| Formula | Space group | Case | Theory | Remark | Result |
|---|---|---|---|---|---|
| NaIrTe2 | P63/mmc | under biaxial strain of +0.75% in the (0001) plane | r²SCAN | - | E_strain 1.234 meV per atom; average in-plane stress (tensile positive) 1.005 GPa |
| Li3CeBi2 | P-3m1 | +1.5% biaxial strain in the (10-10) plane, other dimensions held | PET-OMat-S (machine-learned potential) | - | E_strain 2.908 meV per atom; average in-plane stress (tensile positive) 1.236 GPa |
| monoclinic wolframite-type CuWO4 | - | biaxially strained by +3% in the (010) plane, cell otherwise fixed | r²SCAN | not the ground state; doubtful: two programs disagree under PBEsol | E_strain 17.54 meV per atom; average in-plane stress (tensile positive) 7.996 GPa |
| ordered Mg0.4Cd0.6Te | I-4m2 | +0.8% [100] uniaxial strain | PBEsol | - | E_strain 0.251 meV per atom; uniaxial stress (tension positive) 0.296 GPa |
| 15R-ZnS | - | under biaxial strain of +1.5% in the (0001) plane | Stillinger-Weber (force field) | - | E_strain 2.543 meV per atom; average in-plane stress (tensile positive) 1.372 GPa |
| B2PSb | R3m | -1% [11-20] uniaxial strain | optB88-vdW | - | E_strain 1.208 meV per atom; uniaxial stress (tension positive) -2.537 GPa |
| MoSi2-type Zr2Pd | I4/mmm | +3% shear strain between [110] and [001] | EAM (force field) | - | E_strain 3.816 meV per atom; shear component of the stress tensor 1.940 GPa |
| PbTiF6 | Fm-3m | -3% [001] uniaxial strain | PBEsol | - | E_strain 8.832 meV per atom; uniaxial stress (tension positive) -5.054 GPa |
| BiO2 | C2/c | under uniaxial strain of +3% in the [001] direction, other dimensions fixed | LDA | - | E_strain 6.728 meV per atom; uniaxial stress (tension positive) 5.052 GPa |
| ordered Sr0.5Ca0.5YAu2Zn2 | C2/m | biaxially strained by +2.4% in the (001) plane, cell otherwise fixed | HSE06 | - | E_strain 10.61 meV per atom; average in-plane stress (tensile positive) 2.960 GPa |
| Pb2Sn2S3Se | R-3m | -4.5% uniaxial strain along [0001], other dimensions held | PBEsol | - | E_strain 13.90 meV per atom; uniaxial stress (tension positive) -3.964 GPa |
| α-B | R-3m | -2.4% biaxial strain in the (0001) plane | r²SCAN+D4 | - | E_strain 16.03 meV per atom; average in-plane stress (tensile positive) -15.76 GPa |